DFT results

PBE+D3(BJ) run on 2H-S₂Sn, (0001)-plane biaxial strain: +1.6%, cell clamped out of plane finished: ε(0) = 16; vs experimental value: unstrained S2Sn (P-3m1): static permittivity 17.8 (in the basal plane, infrared reflectivity)